Compound	Case	Functional	Remark	Initial-state O 1s core-level shift (CLS, binding-energy scale) from the perfect lattice for one atom in the shell 3.4 Å from the defect center, ranked 3rd of the shell's 3 site classes by decreasing value [eV]	Oxygen 1s initial-state chemical shift in binding energy, referenced to the perfect lattice, for the atom with the 2nd highest value among 3 distinct kinds lying 3.4 Å from the centre of the defect [eV]	Initial-state O 1s ΔBE referenced to the defect-free host (1 atom, distance to defect center 3.4 Å, algebraic maximum over 3 nonequivalent sites at that distance) [eV]	Initial-state ΔBE(O 1s) vs. defect-free crystal (single atom at r = 3.5 Å from defect center) [eV]	Initial-state ΔBE(O 1s) vs. defect-free crystal (single atom at r = 3.9 Å from defect center) [eV]	Initial-state ΔBE(O 1s) vs. defect-free crystal (single atom at r = 4.1 Å from defect center) [eV]
monoclinic HfO2	barium incorporated on the hafnium sublattice adjacent to tin incorporated on the hafnium sublattice, charge -2	r2SCAN	such values missed their lab check	-1.28	-1.04	-0.94	0.00	0.14	-0.81